Simulation summary

formula	space group	case	method	result
hexagonal Sc3Zr	P-6m2	Na dopant on a Zr site, 1 in 9	SevenNet-0 (machine-learned potential)	substitution energy E_sub 1.62 eV
orthorhombic Ba3In2Ge2	Immm	-	SOGGA	D(E) averaged from about 0.4 eV below to about 0.4 eV above EF 0.508 states/eV per atom
(010)-oriented monoclinic Sc6SeS5 surface	C2/m	5.5 Å film	HSE	D(E) averaged from about 0.2 eV below to about 0.2 eV above EF 0.484 states/eV per atom
orthorhombic Mg4Sn3	Immm	-	r²SCAN	a 3.297 Å; unit-cell edge length b 4.331 Å; c-axis length 22.80 Å; volumetric mass density 4.625 g/cc; average nearest-neighbor distance ⟨dNN⟩ 3.125 Å; separation of the closest pair of atoms 3.082 Å